Simulation summary

We ran optB88-vdW//rev-vdW-DF2 on the reaction AlClI3* → AlClI2* + I* on Al/Co-terminated CoAl(110) (remark: this method puts whole depositions too far uphill; an adsorbate has partly split) and found that its energy of reaction with all species adsorbed separately is -1.57 eV. We ran ωB97M-V/SMD//B3LYP-D4 on the wet chemical oxidation of the Ge-Si bond in SiGe (cluster model Ge(SiH<sub>3</sub>)(OH)<sub>2</sub>-SiH<sub>3</sub>) by aqueous H<sub>2</sub>O<sub>2</sub> (6 further explicit waters, etchant at 1 mol/L, multistep oxidation) (remark: this method missed its lab check; the change with temperature is unreliable; ωB97M-V's barriers for Ge and SiGe are far above those from measured etch rates) and found that its overall free-energy barrier ΔG‡ (80 °C, largest climb from the reactants or any earlier minimum) is 94.0 kJ/mol and its log10 of the pseudo-first-order Eyring rate constant per bond in s⁻¹ at 80 °C and 1 mol/L etchant is -1.0. We ran transition-state theory on r2SCAN+rVV10 on the reaction C4H10N* + H2O → BuNH2 + OH* at a full inhibitor layer of butylamine (bound by BuNH2 + OH* → C4H10N* + H2O; 4.2 per nm²) on a-HfO<sub>2</sub> with a surface OH coverage of 6.7 per nm² (1.19 nm² cell, gas at 10 Pa) (remark: this method missed its lab check on layers' densities and losses; a higher saddle may lie on the way; a lower path may exist; an unconfirmed saddle; one patch of a glass that a learned potential made; with estimated vibrations) and found that its log10 of the net rate per site in s⁻¹ at 150 °C, for this reaction in the absence of competing ones is 0.4, its log10 of the net rate per site in s⁻¹ at 250 °C, for this reaction in the absence of competing ones is 0.9, its log10 of the net rate per site in s⁻¹ at 350 °C, for this reaction in the absence of competing ones is 1.3 and its log10 of the net rate per site in s⁻¹ at 450 °C, for this reaction in the absence of competing ones is 1.7. We ran r2SCAN+rVV10 on bare NiAl(110) following chlorine adsorption, 8.7 × 10¹⁴ cm⁻² Cl added (0.92 nm² cell) and found that its average Bader charge, before surface modification, on surface Ni atoms that receive 1 added Cl is -1.81 e, its post-modification mean Bader charge of surface Ni bound to 1 added Cl is -1.55 e, its average initial length of the Ni–Al back bonds left unbroken by the modification, for surface Ni atoms that bond to 1 added Cl is 2.448 angstrom and its final mean length of surviving Ni–Al back bonds at surface Ni coordinated by 1 added Cl is 2.448 angstrom. When Pca2₁ ZrO<sub>2</sub> with Sr on 3.12% and W on 3.12% of the cation sites (stress-free, one quasi-random Zr30SrWO64 cell, single domain, axis 1 the long one and 3 along the polarization as counted from fluorite) is calculated with r2SCAN+rVV10 (remark: not checked against measurements), the elastic constant C<sub>11</sub> is 332 GPa, the elastic constant C<sub>22</sub> is 369 GPa, the elastic constant C<sub>33</sub> is 352 GPa, the elastic constant C<sub>23</sub> is 121 GPa, the elastic constant C<sub>13</sub> is 97 GPa and the elastic constant C<sub>12</sub> is 130 GPa. When Ca substituting for Al at the (01-12) twin boundary in corundum Al2O3 (charge -1, one solute atom per 0.98 nm²) is calculated with hybrid DFT (HSE06) (remark: not checked against measurements; no finite-size charge correction), the ΔE<sub>seg</sub> for the lowest-energy segregation site, bulk Al<sub>2</sub>O<sub>3</sub> substitutional reference (negative = attractive) is -1.14 eV. When the H-elimination step cyclo[CCH<sub>2</sub>CH<sub>2</sub>CHCHCH<sub>2</sub>CH<sub>2</sub>CH]* → cyclo[CCH<sub>2</sub>CH<sub>2</sub>CCHCH<sub>2</sub>CH<sub>2</sub>CH]* + H* on an Ir(211) slab is calculated with r2SCAN+rVV10//rev-vdW-DF2 (remark: not checked against measurements), the energy of reaction with all species adsorbed separately is -0.35 eV. When sodium substituting for magnesium (Na<sub>Mg</sub>) in periclase (MgO) (charge -1, no free-carrier scattering, 1e20 defects/cm³) is calculated with r2SCAN + T-matrix and Boltzmann transport (remark: this method missed its lab check on dopants that give free carriers; the defect's scattering is probably a little low), the mean phonon-defect scattering rate at 2 THz (force-constant perturbation only) is 0.052 ns⁻¹, the mean phonon-defect scattering rate at 3 THz (force-constant perturbation only) is 0.30 ns⁻¹, the mean phonon-defect scattering rate at 4 THz (force-constant perturbation only) is 0.98 ns⁻¹, the mean phonon-defect scattering rate at 6 THz (force-constant perturbation only) is 5.3 ns⁻¹, the mean phonon-defect scattering rate at 8 THz (force-constant perturbation only) is 37 ns⁻¹ and the mean phonon-defect scattering rate at 12 THz (force-constant perturbation only) is 82 ns⁻¹. We ran optB88-vdW//rev-vdW-DF2 on the reaction SiC* → C* + Si* on Si-terminated TaSi2(10-12) (remark: the same calculation in rev-vdW-DF2 missed its lab check; the saddle has no imaginary mode on a rigid slab; the surface itself rearranges) and found that its reaction barrier measured from the adsorbed reactant is 1.18 eV. When a single gas-phase pair of neutral Kr and W atoms (lowest electronic state found, relative to the separate atoms) is calculated with scalar-relativistic PBE0 (remark: not checked against measurements; lacks spin-orbit coupling, which matters here), the energy relative to the separated atoms at R = 1.8 Å is 8.741 eV, the energy relative to the separated atoms at R = 2 Å is 4.116 eV, the energy relative to the separated atoms at R = 2.2 Å is 2.178 eV, the energy relative to the separated atoms at R = 2.4 Å is 1.061 eV, the energy relative to the separated atoms at R = 2.6 Å is 0.533 eV and the energy relative to the separated atoms at R = 2.8 Å is 0.274 eV. When silicon substituting for indium (Si<sub>In</sub>) in cubic indium aluminum arsenide In<sub>3</sub>AlAs<sub>4</sub> (space group P-43m) (an ordered alloy) is calculated with DD-RSH-CAM (remark: this method missed its lab check), the highest stable defect charge state is 1 e and the lower end of the stable charge-state range is 0.00 e. When an Sn atom occupying an Ta site in amorphous Ta<sub>50</sub>N<sub>32</sub>O<sub>18</sub> (mean over sites) is calculated with PBEsol on r2SCAN geometries (remark: not checked against measurements; a learned potential made the glass; some hops differ from the host atom's; sites were chosen for an easy hop of the host's atom), the attractive interaction energy with a neighbouring Ta vacancy (negative if repulsive) is 0.43 eV.